Computed values

CuAu-ordered GaAlN2 (space group P-4m2), Ga vacancy by r2SCAN with HSE06 band edges -> zero-phonon line for electron capture in charge state -2 0.99 eV, structural relaxation energy after a defect of charge -2 captures an electron 0.57 eV, average phonon energy ⟨ħω⟩ for electron trapping at a defect of charge -2 72 meV, lower limit on the Huang–Rhys factor for electron capture by a center of charge -2 7.9, classical barrier height E_b for radiationless electron capture at defect charge -2 0.08 eV
IrO6Y3 (space group R-3), interstitial Y (Y_i), Δμ at the growth limit of lowest defect ΔH_f by r2SCAN with HSE06 band edges -> E_form (E_F at midgap) 4.66 eV
Ag2Ga2SeTe3 (space group C2), (110) surface, Se termination above Ga, from the bulk band edges by HSE06 hybrid DFT -> EA 4.38 eV
Ba2C2F3O6Y (space group Pbcn), O-on-F antisite defect (O_F), 8d site (0.09, 0.15, 0.58) by r2SCAN with HSE06 band edges (remark: further charges may be stable) -> zero-phonon line for electron capture in charge state 0 5.26 eV, structural relaxation energy after a defect of charge 0 captures an electron 1.45 eV, average phonon energy ⟨ħω⟩ for electron trapping at a defect of charge 0 45 meV, lower limit on the Huang–Rhys factor for electron capture by a center of charge 0 31.8, classical barrier height E_b for radiationless electron capture at defect charge 0 2.51 eV, PL band maximum ħω_max for radiative capture of a CBM electron in charge state 0 3.81 eV
P2Se6Ta (space group R3) by r2SCAN+rVV10 -> distance between nearest phosphorus atoms 2.20 Å, shortest P–Se bond length 2.21 Å, shortest Ta–Se bond length 2.55 Å
K2LiAlP2 (space group Ibam), Mg on Al's site by r2SCAN with HSE06 band edges (remark: further charges may be stable) -> (0/-) defect level above the top of the valence band 0.01 eV, (0/-) defect level below the bottom of the conduction band 2.64 eV
TaNbO5 (space group P21/c), (001) surface, ending in 2 O over Nb, from the bulk band edges by HSE06 hybrid DFT -> IP 9.56 eV
Magnéli phase O11Ti6, (010) surface, O termination above TiO, from the bulk band edges by r2SCAN+U -> EA 3.65 eV
FH4NO4SSn (space group P21/c), (001) surface, HO (out of HO2) termination above O, NS (out of NHS), H (out of NHS), O, 2 H, F, O (out of HO2), Sn, Sn, HO2, F, O, 2 H, O, NHS, NHS, O, 2 H, O, F, HO2 and Sn, from the bulk band edges by r2SCAN+rVV10 -> IP 7.31 eV
AgAuCl4 (silver tetrachloroaurate) (space group C2/c), F substitutional on Cl (F_Cl), 8f position, fractional coordinates 0.12, 0.02, 0.41, with the compound's decomposition products as reservoirs by r2SCAN+rVV10 with HSE06 band edges -> E_form at the VBM (q = +1) -0.02 eV, E_form at the VBM (q = 0) 0.15 eV, E_form at the VBM (q = -1) 2.31 eV
Al2(CN2)3 (space group R-3c), interstitial N by r2SCAN with HSE06 band edges -> (+/0) defect level above the top of the valence band 0.78 eV, (+/0) defect level below the bottom of the conduction band 3.39 eV, (0/-) defect level above the top of the valence band 2.39 eV, (0/-) defect level below the bottom of the conduction band 1.78 eV, (-/3-) defect level above the top of the valence band 3.36 eV, (-/3-) defect level below the bottom of the conduction band 0.81 eV
CuS2Y (space group Pnma), (100) surface, CuS termination above Y by r2SCAN meta-GGA -> out-of-plane displacement of outer copper atoms (positive away from the slab centre) -0.94 Å, out-of-plane displacement of outer sulfur atoms (positive away from the slab centre) 0.22 Å
Ge2MgO5 (space group P-1) by r2SCAN meta-GGA -> atomic volume 10.1 Å³ per atom
BiCuSe3Sr (space group P21/m), neutral Se monovacancy (V_Se), Wyckoff position 2e at (0.78, 0.25, 0.49), Se-rich limit by r2SCAN+rVV10 -> E_form 2.38 eV
Cd2GeP4Si (space group I-4), Sb substitutional on Ge (Sb_Ge) by HSE06 hybrid DFT -> (+/0) defect level above the top of the valence band 1.69 eV, (+/0) defect level below the bottom of the conduction band 0.40 eV, (0/-) defect level above the top of the valence band 1.76 eV, (0/-) defect level below the bottom of the conduction band 0.32 eV
Ba6Ga5N (space group R-3c), (0001) surface, a half-occupied layer of N termination above Ga by r2SCAN meta-GGA -> out-of-plane displacement of outer nitrogen atoms (positive away from the slab centre) -1.01 Å
AsBBaS4 (space group Pnma), (101) surface, S termination above 2 S by r2SCAN+rVV10 -> mean of the two principal surface stresses (tension positive) 0.3 N/m
SrAl2S4 (strontium thioaluminate) (space group Fddd), Sr monovacancy (V_Sr), Wyck. 8b, frac. coords. 0.12 0.12 0.62 by r2SCAN with HSE06 band edges (remark: further charges may be stable) -> PL band width W(300 K) for electron capture by the -1 state 0.45 eV
cubic strontium titanate, O monovacancy (V_O) by DD-RSH-CAM (remark: further charges may be stable; The perfect crystal gains by a distortion that a defect or a carrier set off in another calculation, so it is probably unstable at 0 K, and these numbers are for the undistorted form) -> (2+/+) defect level above the top of the valence band 4.26 eV, (2+/+) defect level below the bottom of the conduction band 0.00 eV, (+/0) defect level above the top of the valence band 4.26 eV, (+/0) defect level below the bottom of the conduction band 0.00 eV
CrB4 (chromium tetraboride) (space group Immm), (011) surface, B termination above Cr and, on the other side, B termination above B by r2SCAN meta-GGA -> average surface energy 3.32 J m⁻², tensile surface stress averaged over both faces and all in-plane directions 1.6 N/m
Zn8TeSe7 (space group F-43m), (100) surface, ending in half a plane of Zn over TeSe3, from the bulk band edges by r2SCAN meta-GGA -> IP 5.41 eV
NaCl-type strontium telluride, La substitutional on Sr (La_Sr), Δμ at the growth limit of lowest defect ΔH_f by r2SCAN+rVV10 with HSE06 band edges (remark: further charges may be stable) -> E_form (E_F at midgap) -0.58 eV
Ba2NiO6Re (space group Fm-3m), (100) surface, a half-occupied layer of Ba termination above O by r2SCAN meta-GGA -> γ_surf 1.09 J m⁻²
GdIn2Rh (space group Cmcm), (010) surface, Gd termination above 2 In by r2SCAN meta-GGA -> γ_surf 1.01 J m⁻²